Calculated properties

Ho2In [P63/mmc] by r2SCAN => L* 75, CIE a* 2, CIELAB b* 5, metric chroma C*ab 5